Simulation summary

We ran r²SCAN+rVV10 on Cu2MgCaP2 (P-3m1, trigonal) and found that its volume per atom is 16.5 Å3/atom.